Substitutional Ni on the Fe site at the 1/2⟨111⟩ edge dislocation in cubic Fe (iron) (space group Im-3m) (Burgers vector 1/2⟨111⟩, line along ⟨112⟩, glide plane (110), one defect per 7.0 Å of line) was studied in RPBE, where its nearest-neighbor distance of Ni in the bulk equals 2.49 Å and its Löwdin charge of Ni in the bulk equals 0.30 e.

Within r²SCAN, interstitially incorporated Ni in amorphous Hf2Si2O5N2 (charge +2, mean over cells' lowest sites) (remark: this method missed its lab check; a learned potential made the glass) is found to have a d_NN of Ni of 2.00 Å.